Computed values

HSE06 ΔSCF on r²SCAN+rVV10 geometries gives a P atom (in F4P; bonded to 4 F, and to O of the surface) of reacted PF5 (split into F4HOP (with OH from the slab, with no bond to the surface) and F (on Al)) on hydroxylated α-Al2O3(0001) (15.3 bridging OH/nm²) (adsorption density 0.73 nm⁻²) (remark: not checked against measurements; other products may be lower) a P 2p3/2 BE shift from P with 5 bonded F neighbors in PF5 vapor of -3.24 eV.
PBEsol on rescaled r²SCAN geometries predicts that a free-standing 1.11 nm thick (111) film of Ir [Fm-3m] (5 atomic layers, with 7.8 O atoms/nm² adsorbed in an ordered layer on the top face) has a N(EF) per atom of the conductor of 1.14 states/(eV atom).
r²SCAN predicts that a Zn atom (neighbours O at 1.92, 1.97 and 2.02 Å; nearest metal Zn at 2.79 Å; 2.13 Å from the defect) at an O vacancy (charge +1; the missing O was bonded to 1 In, 1 Ga and 2 Zn; nearest metals Ga at 1.8 Å, Zn at 2.1 Å, In at 2.3 Å, Zn at 2.7 Å and Ga at 3.5 Å) in InGaZnO4 (amorphous, quench rate = 270 K/ps) (remark: a learned potential made the glass; it may ionize in a larger cell; this form is never the stable one in HSE06) has a local s spin magnetization inside the PAW sphere of 0.030 electrons, a p component of the local spin magnetization in the PAW sphere of 0.031 electrons and a d contribution to the atomic spin moment inside the PAW sphere of 0.005 electrons.
r²SCAN+rVV10 gives Mo(CO)6 adsorbed on β-Si3N4(0001) surface terminated with 6.0 Si-H and 6.0 NH groups per nm² (cell footprint 1.50 nm²) a dipole moment change per cell upon adsorption (positive end outward = positive) of 0.03 e Å, a zero-point vibrational energy correction to E_ads of 0.01 eV and a ΔS_ads (harmonic, 250 °C, 1 bar) of -166 J/(mol K).
ωB97M-V/SMD//B3LYP-D4 predicts that aqueous-phase B–O bond scission by HF + H3O⁺ in the B2O3 model cluster B(OH)2-OB(OH)2 (reactants plus 3 explicit H2O, preformed etchant complex conc. 1 M, associative mechanism) (remark: this method missed its lab check; in ωB97M-V/SMD it lies below a neighboring minimum, so is no barrier from that side) has a ΔG(TS2, 2 H transfers) vs. separated reactants at 25 °C of 19.5 kJ mol⁻¹.
PBEsol on r²SCAN geometries gives 1/6[11-2](111) slip in gallium(III) antimonide [F-43m] (glide set, free-hole concentration of 2×10²⁰ cm⁻³) (remark: not checked against measurements) an unstable stacking-fault energy, relaxed only along the normal of 1020 mJ/m² and a generalized stacking fault energy (GSFE) at the end of the slip path, relaxed only normal to the fault plane of 43.3 mJ/m².
ωB97X-D3(BJ) predicts that an intermediate of the gas-phase silylation Ru(MeCp)2 + SiH4 → Ru(MeCp)(SiH3) + MeCpH (singlet, whose only reacting bonds are the old Ru-C and the new Ru-Si; MeCpH: 1-methylcyclopentadiene) has a H–C separation for the bond created by the reaction of 2.71 angstrom and a hydrogen-carbon bond order from Mayer analysis for the bond that the reaction forms of 0.03.
r²SCAN-D4//ωB97X-D3(BJ) predicts that the gas-phase dissociative electron attachment e⁻ + Mo(NtBu)H2 → MoH2 + NtBu⁻ (remark: not checked against measurements) has a minimum energy thermochemically required for the reaction at 0 K of 4.02 eV.
harmonic transition-state theory on r²SCAN+rVV10//rev-vdW-DF2 gives CH3NC(CH3)N_ad → CH3CNCH3_ad + N_ad on the (010) facet of ScSi terminated by both Sc and Si (axis lengths c < a < b) (remark: the same calculation in rev-vdW-DF2 missed its lab check on barriers; the program warned about an electronic state) a log10 k_fwd (s⁻¹) at 200 °C of 1.1, a log10 k_fwd (s⁻¹) at 300 °C of 3.0, a log10 k_fwd (s⁻¹) at 400 °C of 4.3 and a log10 of the reverse reaction rate per site in s⁻¹ at unit coverages and 300 °C of 8.6.
r²SCAN predicts that an In atom (with a share of the trapped electrons; neighbours O at 2.10, 2.25 and 2.25 Å; nearest metal Zn at 2.67 Å; 2.65 Å from the defect) at interstitial H (charge -1; as a hydroxyl; nearest metals Zn at 2.5 Å, In at 2.5 Å, In at 2.5 Å, In at 2.7 Å and Zn at 2.9 Å) in amorphous 4:2:3 indium-gallium-zinc oxide (remark: a learned potential made the glass; it may ionize in a larger cell; metals trap two of the electrons, and in HSE06 such forms are almost never as stable as charge +1) has a gain ΔNs in sphere-integrated s-state occupation, referenced to the same atom in the defect-free system of 0.20.
r²SCAN+rVV10//rev-vdW-DF2 gives splitting of chemisorbed CH3CHCH into adsorbed CH3CCH and a hydrogen adatom on Al-terminated Al3Ti(110) (remark: not checked against measurements) a reaction energy with each species adsorbed separately of 0.02 eV.
LDA on r²SCAN+rVV10 geometries gives Al on the Hf sublattice paired with a missing O atom at the 180° ferroelectric domain wall on (100) in polar orthorhombic (Pca2₁) Hf0.5Zr0.5O2 (with the tetragonal pattern reversed and the polar layers in register, cations ordered in planes that alternate along c, charge +1, defect at (0, 0, 0) and (-0.25, -0.25, -0.25) of the non-polar parent's cell, 3-fold O site, one defect per 51 Å² of wall, wall moving with oxygen crossing the cation plane) (remark: not checked against measurements) a domain-wall motion barrier without the defect, for the same wall area of 0.138 eV.
rev-vdW-DF2 predicts that the reaction NbF5(g) + 9/2 SiH3N(CH3)2(g) → NbSi2(s) + 9/2 CH3NCH2(g) + 5/2 SiF2(g) + 9 H2(g) (remark: this method missed its lab check, putting depositions too far uphill) has a reaction energy without zero-point or thermal corrections of 6.62 eV, a Gibbs free energy change at 200 °C for gaseous reactants and products each at 1 bar of -0.91 eV, a Gibbs free energy change at 300 °C for gaseous reactants and products each at 1 bar of -2.23 eV and a Gibbs free energy change at 400 °C for gaseous reactants and products each at 1 bar of -3.57 eV.
r²SCAN+rVV10//rev-vdW-DF2 gives solid C2H4Cl6Ge2 (SMILES [Cl][Ge]([Cl])([Cl])[CH2][CH2][Ge]([Cl])([Cl])[Cl]) (P21/c molecular solid, 2 f.u. in each primitive cell, hypothetical packing borrowed from the analogous silicon compound) (remark: the same calculation in rev-vdW-DF2 missed its lab check on differences between like compounds) an energy of sublimation in the static-lattice approximation of 93.5 kJ mol⁻¹ and a sublimation enthalpy ΔH_sub at 298 K of 88.9 kJ mol⁻¹.
rev-vdW-DF2 gives the loss of one H atom from adsorbed CCHCH2CCCH2CH2CO to the Ru(0001) surface, leaving CCHCHCCCH2CH2CO* and H* (remark: this method missed its lab check) a reaction barrier measured from the adsorbed reactant of 0.56 eV.
r²SCAN predicts that polar orthorhombic (Pca21) Hf0.5Zr0.5O2 with Gd on 6.25% of the cation sites and compensating vacancies on 1.56% of the O sites ((001) film at -2% biaxial strain, one quasi-random Hf15Zr15Gd2O63 cell, single domain, axis 1 the long one and 3 along the polarization as counted from fluorite) (remark: not checked against measurements) has a second-order elastic constant C11 of 421 GPa, a second-order elastic constant C22 of 387 GPa, a second-order elastic constant C33 of 408 GPa, a second-order elastic constant C23 of 143 GPa, a second-order elastic constant C13 of 135 GPa and a second-order elastic constant C12 of 187 GPa.